Crystal & Symmetry & System & Method & Remark & Result \\
\hline
YAG (Y3Al5O12) & Ia-3d & Au on Al's site, on the 24d site with 4 O neighbours at a mean 1.77 Å & r2SCAN & the spin is unsure & no. of unpaired electrons for defect charge +3 1; no. of unpaired electrons for defect charge +2 2; no. of unpaired electrons for defect charge +1 1; no. of unpaired electrons for defect charge 0 0.0; no. of unpaired electrons for defect charge -1 1; no. of unpaired electrons for defect charge -2 0.0 \\
magnesium aluminate spinel & - & Ru interstitial defect (Ru_i) & r2SCAN & the spin is unsure; a lower state may be missing & no. of unpaired electrons for defect charge +5 3; no. of unpaired electrons for defect charge +3 1; no. of unpaired electrons for defect charge +2 0.0; no. of unpaired electrons for defect charge +1 1; no. of unpaired electrons for defect charge -1 1; no. of unpaired electrons for defect charge -2 0.0 \\
zircon-type ZrSiO4 & - & Sr-for-Zr substitution (Sr_Zr) & r2SCAN & - & no. of unpaired electrons for defect charge 0 0.0; no. of unpaired electrons for defect charge -1 1; no. of unpaired electrons for defect charge -2 0.0 \\